Computed values

[HSE06] NiAg8 (I4/mmm), ε_biax = +3% in the (001) plane: E_strain = 5.239 meV/atom, direction-averaged in-plane stress σip (positive for tension) = 1.698 GPa
[r²SCAN] Ti2ZrN3 (I4/mmm), -1.5% strain applied along the [110] axis: average transverse strain = 0.324 %
[r²SCAN] Mg2Pb5Se2Te5 (R3m): ΔEf = -0.68 eV atom⁻¹
[SOGGA] SnIn3Au2Co2 (Pmm2): density of states N(E) averaged over approximately EF ± 0.2 eV = 0.750 states/eV per atom, spin polarisation in the vicinity of the Fermi level = -37.35 %, largest local spin magnetic moment μ_spin = 0.952 μB